Simulation summary

| Crystal | Space group | System | Method | Result |
|---|---|---|---|---|
| ScTaC₂(10-14) slab | R-3m, No. 166 | - | RPBE | adsorption energy of C by RPBE 2.44 eV |
| W₈Se₁₁S₁₄ | P-3, No. 147 | - | hybrid DFT (HSE06) | computed band gap 1.49 eV |
| NaZr₂TaN₄ | R-3m, No. 166 | - | DFT (r2SCAN) | energy of formation -1.44 eV/atom |
| TiGe₃O₈ | C2, No. 5 | - | hybrid DFT (HSE06) | energy of formation -2.04 eV/atom |
| K₃IrO₅ | Immm, No. 71 | - | DFT (r2SCAN) | shear modulus 25 GPa; Young's modulus 64 GPa |
| Sc₂NiGe₆(100) slab | Cmmm, No. 65 | ISPIN = 1 | DFT (r2SCAN) | surface energy 1.07 J/m2 |
| LiBeSb | F-43m, No. 216 | H at an interstitial site | r²SCAN, against HSE06's band edges | defect's donor level, below the conduction-band bottom 1.30 eV; defect's acceptor level, above the valence-band top 0.22 eV; defect's deepest level, from the nearer band edge 0.22 eV; formation energy of interstitial H⁺ at the valence-band top 1.92 eV |
| Rh₃SbTe₂ | Cmcm, No. 63 | - | r²SCAN+rVV10 | bulk modulus 147 GPa |